MnNiN2 in I-42d, #122; HSE06 hybrid DFT; electronic density of states near the Fermi level (within about 0.2 eV): 0.622 states/eV per atom
UNiSb2(100) in P4/nmm, #129, 8.6 Å film; PBEsol+SOC (remark: doubtful: the cells may be in different spin or electronic states, so their differences needn't come from the stated change); electronic density of states near the Fermi level (within about 0.2 eV): 1.732 states/eV per atom; highest spin magnetic moment among all atomic sites: 1.642 μB; highest atom-resolved orbital moment mL in absolute value: 2.693 μB
NbWMo2(110) in F-43m, #216, 6.7 Å film; HSE06 hybrid DFT; electronic density of states near the Fermi level (within about 0.2 eV): 0.872 states/eV per atom
Ni3AuInBi in P3m1, (11-20) surface, 8.8 Å film; DFT-LDA; electronic density of states near the Fermi level (within about 0.2 eV): 0.719 states/eV per atom
Sc5Pd4Al in P4/mmm, #123; WC; electronic density of states near the Fermi level (within about 0.2 eV): 0.661 states/eV per atom
Hf4NbZn5 in P4/mmm, #123; r²SCAN+SOC (remark: doubtful); electronic density of states near the Fermi level (within about 0.2 eV): 0.415 states/eV per atom
ScAu8Ag2(100) in C2/m, #12, 7.1 Å film; r2SCAN meta-GGA (remark: doubtful); electronic density of states near the Fermi level (within about 0.2 eV): 0.332 states/eV per atom
CoPt5(100) in Cmmm, #65, 7.7 Å film; DFT (PBEsol); electronic density of states near the Fermi level (within about 0.2 eV): 1.467 states/eV per atom; degree of spin polarisation around EF: -30.89 %; highest spin magnetic moment among all atomic sites: 2.138 μB
CaAuCuGe2 in I-4m2, (100) surface, 6.3 Å film; r2SCAN meta-GGA; electronic density of states near the Fermi level (within about 0.2 eV): 0.355 states/eV per atom
Fe4ZnGa in C2/m, (110) surface, 14.0 Å film; HSE06 hybrid DFT; electronic density of states near the Fermi level (within about 0.2 eV): 0.287 states/eV per atom
Ti4Co in I4/m, (100) surface, 7.0 Å film; DFT (PBEsol); electronic density of states near the Fermi level (within about 0.2 eV): 1.223 states/eV per atom
Rh3Ni(111) in Pm-3m, #221, 10.7 Å film; r2SCAN meta-GGA; electronic density of states near the Fermi level (within about 0.2 eV): 0.961 states/eV per atom; degree of spin polarisation around EF: -38.87 %; highest spin magnetic moment among all atomic sites: 1.024 μB
IrNi5Zn6(010) in Cmmm, #65, 18.3 Å film; DFT (PBEsol); electronic density of states near the Fermi level (within about 0.2 eV): 0.422 states/eV per atom
Sr3MgIn in Cmcm, #63; DFT (PBEsol); electronic density of states near the Fermi level (within about 0.2 eV): 0.691 states/eV per atom
ZrInTe(100) in I4/mmm, #139, 6.0 Å film; GAM (remark: doubtful); electronic density of states near the Fermi level (within about 0.2 eV): 0.860 states/eV per atom
Ti2GaN, thin (11-20)-oriented layer, about 9 Å thick (on the ordered crystal's own axes), with Fe for the outermost Ti; r2SCAN meta-GGA; electronic density of states near the Fermi level (within about 0.2 eV): 0.420 states/eV per atom; degree of spin polarisation around EF: -5.07 %; highest spin magnetic moment among all atomic sites: 2.382 μB
Pt2Ag(11-20) in P-3m1, #164, 12.4 Å film; HISS; electronic density of states near the Fermi level (within about 0.2 eV): 0.626 states/eV per atom
Sr2PdAg(110) in Fm-3m, #225, 10.6 Å film; DFT (PBEsol); electronic density of states near the Fermi level (within about 0.2 eV): 0.491 states/eV per atom
NbPt(100) in Pmma, #51, 11.5 Å film; r²SCAN+SOC; electronic density of states near the Fermi level (within about 0.2 eV): 0.915 states/eV per atom
RuNi2Cu(11-20) in R3m, #160, 6.4 Å film; HSE06 hybrid DFT; electronic density of states near the Fermi level (within about 0.2 eV): 0.265 states/eV per atom; degree of spin polarisation around EF: -16.62 %; highest spin magnetic moment among all atomic sites: 1.228 μB
La2Pd2SiAs in P-6m2, #187; HSE06 hybrid DFT; electronic density of states near the Fermi level (within about 0.2 eV): 0.311 states/eV per atom
AgCuZn2 in I-4m2, (100) surface, 3.7 Å film; HSE06 hybrid DFT (remark: doubtful); electronic density of states near the Fermi level (within about 0.2 eV): 0.392 states/eV per atom
YRhPO(100) in P4/nmm, #129, 5.9 Å film; DFT-LDA; electronic density of states near the Fermi level (within about 0.2 eV): 0.526 states/eV per atom
LaScP in I4/mmm, #139; r²SCAN+SOC; electronic density of states near the Fermi level (within about 0.2 eV): 1.185 states/eV per atom